According to RPBE, a single P adatom on bare CoSi2(111), ending in a Si-Co-Si trilayer (remark: the same calculation in r2SCAN+rVV10 missed its lab check on barriers) has a hopping barrier along the easiest diffusion direction of 0.404 eV.
At the rev-vdW-DF2 level, a single Pt adatom on Si(111), with one Cl on each top Si atom (remark: the same calculation in r2SCAN+rVV10 missed its lab check on barriers; the adatom is metastable, as it's lower once it enters or rearranges the surface; it may sink or react before it hops; it lies within the top layers, so is no ordinary adatom; the saddle lies beneath the surface) shows a hopping barrier along the easiest diffusion direction of 0.341 eV.
At the r2SCAN+rVV10 level, one Au adatom on strained Ir(111) (εxx = εyy = +3%) (remark: not checked against measurements; the program warned about an electronic state) shows a hopping barrier along the easiest diffusion direction of 0.193 eV.
According to PBEsol, a single Ga adatom on uncoated InAs(110) (remark: the same calculation in r2SCAN+rVV10 missed its lab check on barriers) has a hopping barrier along the easiest diffusion direction of 0.375 eV and a hopping diffusion barrier along the second easiest direction of 0.636 eV.
At the r2SCAN+rVV10 level, a single F adatom on uncoated MgO(100) (remark: this method missed its lab check on barriers) shows a hopping barrier along the easiest diffusion direction of 0.018 eV.
At the PBEsol level, a single P atom adsorbed on Zr(0001) (remark: the same calculation in r2SCAN+rVV10 missed its lab check on barriers) shows a hopping barrier along the easiest diffusion direction of 0.275 eV.
According to PBEsol, a single Ni adatom on Ti(0001) under 3% of biaxial compression (remark: not checked against measurements; probably depends on the cell's size; the program warned about an electronic state; the clean slab's structure differs between functionals) has a hopping barrier along the easiest diffusion direction of 0.186 eV.
According to PBEsol, a single B adatom on Os(0001) (remark: the same calculation in r2SCAN+rVV10 missed its lab check on barriers) has a hopping barrier along the easiest diffusion direction of 0.620 eV.
At the RPBE level, a single Co adatom on fcc Co(111) (remark: the same calculation in r2SCAN+rVV10 missed its lab check on barriers) shows a hopping barrier along the easiest diffusion direction of 0.128 eV.
According to RPBE, a single Co adatom on two layers of pseudomorphic Zn on Cu(111) (remark: not checked against measurements; the added element's arrangement is assumed) has a hopping barrier along the easiest diffusion direction of 0.149 eV and an adatom–substrate atom exchange barrier of 0.710 eV.
According to r2SCAN+rVV10, a single adatom of W on the Ta(110) substrate capped with one pseudomorphic Mo layer (remark: not checked against measurements; the added element's arrangement is assumed) has a hopping barrier along the easiest diffusion direction of 0.766 eV and an adatom–substrate atom exchange barrier of 1.081 eV.
According to rev-vdW-DF2, Ag adatom on monolayer MoS2, biaxial tensile strain ε = 3%, single-adatom limit (remark: the same calculation in r2SCAN+rVV10 missed its lab check on barriers) has a hopping barrier along the easiest diffusion direction of 0.061 eV.